DFT results

According to MACE-MPA-0 (machine-learned potential), rhombohedral Pb₄Ir₃ [R-3m] has an isotropic shear modulus μ (Hill approximation) of 36.66 GPa, an isotropic Young's modulus in the Voigt–Reuss–Hill (VRH) scheme of 99.29 GPa, a C11 of 144.1 GPa, a C12 of 88.95 GPa, a C13 of 98.50 GPa and a C33 of 166.5 GPa.
According to PET-OMAD-S (machine-learned potential), tetragonal Zn₂GaZr [I4/mmm] has an isotropic shear modulus μ (Hill approximation) of 25.85 GPa, an isotropic Young's modulus in the Voigt–Reuss–Hill (VRH) scheme of 71.00 GPa, a C11 of 140.8 GPa, a C12 of 88.35 GPa, a C13 of 79.88 GPa and a C33 of 93.49 GPa.
According to DFT (r2SCAN), tetragonal AlGa₂InP₄ [P-42m] has an isotropic shear modulus μ (Hill approximation) of 49.33 GPa, an isotropic Young's modulus in the Voigt–Reuss–Hill (VRH) scheme of 123.7 GPa, a C11 of 128.3 GPa, a C12 of 60.41 GPa and a C13 of 60.88 GPa.
At the PET-OMAD-S (machine-learned potential) level, orthorhombic Sc₂SbSe [Pmmn] shows an isotropic shear modulus μ (Hill approximation) of 41.74 GPa, an isotropic Young's modulus in the Voigt–Reuss–Hill (VRH) scheme of 105.7 GPa, a Hill-averaged Poisson ratio of 0.266, a polycrystalline longitudinal sound velocity of 4.947 km s⁻¹, a S-wave velocity of the polycrystalline material of 2.795 km s⁻¹ and an elastic Debye temperature θ_D of 327.4 K.
According to DFT-PBEsol, tetragonal Pt₅W [P4/mmm] has an isotropic shear modulus μ (Hill approximation) of 95.47 GPa, an isotropic Young's modulus in the Voigt–Reuss–Hill (VRH) scheme of 258.4 GPa, a C11 of 476.6 GPa, a C12 of 156.6 GPa, a C13 of 240.9 GPa and a C33 of 406.7 GPa.
At the MACE-MPA-0 (machine-learned potential) level, tetragonal NiPt₂Ta [I-4m2] shows an isotropic shear modulus μ (Hill approximation) of 103.0 GPa, an isotropic Young's modulus in the Voigt–Reuss–Hill (VRH) scheme of 274.0 GPa, an energy relative to the Pmmn phase of 64.86 meV per atom, a Hill-averaged Poisson ratio of 0.329, a polycrystalline longitudinal sound velocity of 4.803 km s⁻¹ and a S-wave velocity of the polycrystalline material of 2.423 km s⁻¹.
According to MACE-MPA-0 (machine-learned potential), Ti3Ru4Ir2Al3 [P-3m1] has an isotropic shear modulus μ (Hill approximation) of 116.8 GPa, an isotropic Young's modulus in the Voigt–Reuss–Hill (VRH) scheme of 301.2 GPa, a C11 of 389.1 GPa, a C12 of 162.1 GPa, a C13 of 162.8 GPa and a C33 of 392.6 GPa.
At the Stillinger-Weber (force field) level, rhombohedral Zn₂Cd₂SSe₃ [R3m] shows an isotropic shear modulus μ (Hill approximation) of 32.63 GPa, an isotropic Young's modulus in the Voigt–Reuss–Hill (VRH) scheme of 83.77 GPa, a C11 of 115.3 GPa, a C12 of 45.25 GPa, a C13 of 37.78 GPa and a C33 of 109.3 GPa.